Within a mean-field microkinetic model on optB88-vdW//rev-vdW-DF2 (worse than guessing on published processes), thermal ALD of TiSi2 on Si-terminated C49-TiSi2(021) (axes a < c < b) from Ti(N(CH3)2)2Cl2, then SiH2I2 (doses: 10 Pa for 2 s then 100 Pa for 10 s, with 5 s purges) (remark: this model missed its lab check; growth from the precursor alone may be false; the model has no sink for the precursor's carbon, so any that stays limits growth; some by-products' volatility is assumed; no growth of TiSi2, with solid Si3N4 favoured; that may be false, as this functional puts deposition too far uphill; the precursor alone deposits more if its residues can form a compound; not yet steady) is found to have a net Si loading per cycle at T = 300 °C of 0.046 atoms/nm², a net Ti loading per cycle at T = 300 °C of 0.023 atoms/nm², a net Si loading per cycle at T = 400 °C of 0.097 atoms/nm² and a net Ti loading per cycle at T = 400 °C of 0.049 atoms/nm².